{"compound": "rhombohedral Cr3FeMn2O8", "space_group": "R-3m", "method": "r²SCAN+U", "shear modulus [GPa]": 65, "modulus of elasticity in tension [GPa]": 173}
{"compound": "cubic GeLiMn", "space_group": "F-43m", "method": "DFT-r2SCAN", "shear modulus [GPa]": 28, "modulus of elasticity in tension [GPa]": 72}
{"compound": "monoclinic FO4Sb3", "space_group": "P2/c", "method": "r²SCAN+rVV10", "shear modulus [GPa]": 24, "modulus of elasticity in tension [GPa]": 61}
{"compound": "rhombohedral B13C2", "space_group": "R-3m", "measured": "shear modulus = 203 GPa, Young's modulus = 480 GPa", "method": "DFT-r2SCAN", "shear modulus [GPa]": 165, "modulus of elasticity in tension [GPa]": 399}
{"compound": "orthorhombic BaMgO4Sr2", "space_group": "Cmmm", "method": "DFT-r2SCAN", "shear modulus [GPa]": 43, "modulus of elasticity in tension [GPa]": 113}
{"compound": "orthorhombic MgNiO4Sn", "space_group": "Imma", "method": "DFT-r2SCAN", "shear modulus [GPa]": 68, "modulus of elasticity in tension [GPa]": 178}
{"compound": "hexagonal AuInO2", "space_group": "P6_3/mmc", "method": "DFT-r2SCAN", "shear modulus [GPa]": 36, "modulus of elasticity in tension [GPa]": 100}
{"compound": "rhombohedral SiTeY2", "space_group": "R-3m", "method": "r²SCAN+rVV10", "shear modulus [GPa]": 43, "modulus of elasticity in tension [GPa]": 105}
{"compound": "monoclinic Cl3Sc", "space_group": "C2/m", "method": "r²SCAN+rVV10", "shear modulus [GPa]": 9, "modulus of elasticity in tension [GPa]": 24}
{"compound": "1T-GeS2", "measured": "GeS2 (amorphous): shear modulus = 6.06 GPa (glass, listed for glass transition range), Young's modulus = 20 GPa", "method": "r²SCAN+rVV10", "shear modulus [GPa]": 28, "modulus of elasticity in tension [GPa]": 68}
{"compound": "tetragonal Au5Cu2", "space_group": "I4/mmm", "method": "DFT-r2SCAN", "shear modulus [GPa]": 24, "modulus of elasticity in tension [GPa]": 67}
{"compound": "Zr3Se4", "space_group": "Cmmm", "method": "DFT-r2SCAN", "shear modulus [GPa]": 42, "modulus of elasticity in tension [GPa]": 108}